Calculated properties

| compound | space group | case | method | remark | result |
|---|---|---|---|---|---|
| lithium hydroxide | R3m, rhombohedral | -4.5% [0001] uniaxial strain | GGA-PBEsol | - | lowest optical-branch frequency at the BZ center (negative for an imaginary mode) 363.5 1/cm; relative permittivity εr (electronic contribution, averaged over directions) 2.663 |
| ordered Zn0.5Cd0.5Te | P-4m2, tetragonal | +1.2% equibiaxial strain in (001) | r²SCAN | - | lowest optical-branch frequency at the BZ center (negative for an imaginary mode) 46.23 1/cm |
| CoNi3GeSi3 | Pm, monoclinic | - | GFN1-xTB (tight binding) | doubtful: it relaxed to a cell whose proportions differ from the given one's by over 8% | lowest optical-branch frequency at the BZ center (negative for an imaginary mode) 96.72 1/cm |
| Al5P4As | I-4 | -1% biaxial strain in the (001) plane | GGA-PBEsol | - | lowest optical-branch frequency at the BZ center (negative for an imaginary mode) 133.6 1/cm; relative permittivity εr (electronic contribution, averaged over directions) 8.555; long-wavelength index of refraction (isotropic average) 2.925 |
| tungstic oxide | P-421m, tetragonal | uniaxial [110] strain of +1.5%, laterally clamped | GGA-PBEsol | - | lowest optical-branch frequency at the BZ center (negative for an imaginary mode) 57.92 1/cm |
| tungsten disulphide | - | atomically thin sheet, in-plane strain: -1%, biaxial | revPBE | - | lowest optical-branch frequency at the BZ center (negative for an imaginary mode) 286.6 1/cm |
| FeRu | P4/mmm, tetragonal | +1% [100] uniaxial strain | GGA-PBEsol | doubtful | lowest optical-branch frequency at the BZ center (negative for an imaginary mode) 158.9 1/cm |
| GeSi2 | P-3m1, trigonal | +1% equibiaxial strain in (0001) | r²SCAN | - | lowest optical-branch frequency at the BZ center (negative for an imaginary mode) 78.08 1/cm |
| ordered AlP0.875As0.125 | Pmm2, orthorhombic | - | MACE-MPA-0 (machine-learned potential) | - | lowest optical-branch frequency at the BZ center (negative for an imaginary mode) 90.90 1/cm |
| CaSnZr2S6 | P4/mmm, tetragonal | - | GGA-PBE | - | lowest optical-branch frequency at the BZ center (negative for an imaginary mode) -137.2 1/cm |
| W2MoSi6 | C222, orthorhombic | +2% equibiaxial strain in (001) | GGA-PBEsol | - | lowest optical-branch frequency at the BZ center (negative for an imaginary mode) 151.2 1/cm |
| ordered Ca0.5Sr0.5O2 | I422, tetragonal | uniaxial [001] strain of +3%, laterally clamped | r²SCAN | - | lowest optical-branch frequency at the BZ center (negative for an imaginary mode) 160.8 1/cm |
| scandium tantalate | Pnc2, orthorhombic | - | GGA-PBEsol | - | lowest optical-branch frequency at the BZ center (negative for an imaginary mode) 132.9 1/cm |
| HgIn2S4 | P-42m | - | GGA-PBE | - | lowest optical-branch frequency at the BZ center (negative for an imaginary mode) 42.10 1/cm |
| AuInAl | F-43m, cubic | - | SevenNet-l3i5 (machine-learned potential) | - | lowest optical-branch frequency at the BZ center (negative for an imaginary mode) 120.5 1/cm |
| NaSnIBr2 | P4/mmm | - | PET-MAD-S 1.6 (machine-learned potential) | - | lowest optical-branch frequency at the BZ center (negative for an imaginary mode) -90.57 1/cm |
| ordered Ga0.5Al0.5P | P-4m2, tetragonal | -1.6% equibiaxial strain in (100) | GGA-PBEsol | - | lowest optical-branch frequency at the BZ center (negative for an imaginary mode) 111.7 1/cm |
| ordered HgS0.5Te0.5 | P3m1, trigonal | +0.5% equibiaxial strain in (0001) | GGA-PBEsol | - | lowest optical-branch frequency at the BZ center (negative for an imaginary mode) 16.98 1/cm |
| InYAlN3 | P21 | - | PET-OMat-S+D3(BJ) (machine-learned potential) | - | lowest optical-branch frequency at the BZ center (negative for an imaginary mode) 112.5 1/cm |
| NbW | Cmmm, orthorhombic | +1.5% [010] uniaxial strain | GGA-PBE | - | lowest optical-branch frequency at the BZ center (negative for an imaginary mode) 168.1 1/cm |
| GaAlPBi | Pmm2, orthorhombic | - | LDA | - | lowest optical-branch frequency at the BZ center (negative for an imaginary mode) 55.92 1/cm |
| InGaPSb | Pmm2, orthorhombic | - | SevenNet-l3i5 (machine-learned potential) | - | lowest optical-branch frequency at the BZ center (negative for an imaginary mode) 73.02 1/cm |
| hcp Ni | P63/mmc | - | revPBE | - | lowest optical-branch frequency at the BZ center (negative for an imaginary mode) 138.7 1/cm |
| NaCuSe | P4/nmm | +2.4% biaxial strain in the (110) plane | PET-MAD-S 1.6+D3(BJ) (machine-learned potential) | - | lowest optical-branch frequency at the BZ center (negative for an imaginary mode) 59.57 1/cm |
| elpasolite Cs2NaBiF6 | Fm-3m, cubic | - | MACE-MPA-0 (machine-learned potential) | - | lowest optical-branch frequency at the BZ center (negative for an imaginary mode) 49.67 1/cm |
| CoPdSbAs | Pmm2, orthorhombic | - | SevenNet-l3i5 (machine-learned potential) | - | lowest optical-branch frequency at the BZ center (negative for an imaginary mode) -33.58 1/cm |
| LaYP2 | P4/mmm, tetragonal | - | LDA | - | lowest optical-branch frequency at the BZ center (negative for an imaginary mode) 104.7 1/cm |
| Sc2In2GaN5 | Cm, monoclinic | - | PET-OMat-S+D3(BJ) (machine-learned potential) | - | lowest optical-branch frequency at the BZ center (negative for an imaginary mode) 117.9 1/cm |
| La3Ti2AlO9 | P4/mmm | - | MACE-MPA-0 (machine-learned potential) | - | lowest optical-branch frequency at the BZ center (negative for an imaginary mode) 24.78 1/cm |
| ScIn2AlN4 | Cmmm | - | PET-OMAD-S (machine-learned potential) | - | lowest optical-branch frequency at the BZ center (negative for an imaginary mode) 90.17 1/cm |
| delafossite copper indium oxide | R-3m, rhombohedral | -3% [0001] uniaxial strain | r²SCAN | - | lowest optical-branch frequency at the BZ center (negative for an imaginary mode) 119.5 1/cm |
| Hf2N2S | P63/mmc | -1.5% biaxial strain in the (0001) plane | PET-OMat-S (machine-learned potential) | - | lowest optical-branch frequency at the BZ center (negative for an imaginary mode) 52.27 1/cm |